Simulation summary

We ran r²SCAN+rVV10 on a surface Si atom (bonded to O and 2 Si, and to O of the adsorbate; 1.5 Å below the adsorbate-free surface's top heavy atom) beside reacted CO2 (inserted into a surface Si-Si bond) on Si(100)-(2×1) slab with one OH at the same end of every dimer in a row and one H at the opposite end (surface coverage 0.85 nm⁻²) (remark: other products may be lower) and found that its bond length Si-O is 1.64 Å, its shortest bond length Si-Si is 2.33 Å, its longest bond length Si-Si is 2.36 Å and its bond length Si-O (to the adsorbate) is 1.68 Å. We ran r²SCAN+rVV10 on a surface Si atom (bonded to 3 O, and to F of the adsorbate; 2.3 Å below the adsorbate-free surface's top heavy atom) beside reacted WF6 (split into CH3F5W (with CH3 from the slab, with no bond to the surface) and F (on Si)) on α-cristobalite SiO2(101) slab with 4.9 Si-bound CH3 per nm² of surface (surface coverage 0.61 nm⁻²) (remark: other products may be lower) and found that its bond length Si-O is 1.60 Å and its bond length Si-F (to the adsorbate) is 1.60 Å. When a surface Si atom (bonded to O and 3 Ge; 1.5 Å below the surface's top heavy atom) of Si0.5Ge0.5(100), with OH on each dimer's Si and H on its Ge, on alternate sides of the row is calculated with r²SCAN+rVV10 (remark: one random arrangement of the alloy), the bond length Si-O is 1.66 Å, the shortest bond length Si-Ge is 2.39 Å and the longest bond length Si-Ge is 2.46 Å. We ran r²SCAN+rVV10 on a Si atom (in C8H11O2Si; bonded to 2 O and C, and to O of the surface) of the adsorbed product of the step O-H* + SiPh(OMe)3 → O-SiPh(OMe)2* + MeOH on hydroxylated α-Al2O3(0001) (15.3 bridging OH/nm²) (surface coverage 0.73 nm⁻²) (remark: the product may have lower forms) and found that its bond length Si-O is 1.65 Å, its bond length Si-C is 1.87 Å, its bond length Si-O (to the surface) is 1.61 Å and its height above the adsorbate-free surface's top heavy atom is 1.8 Å.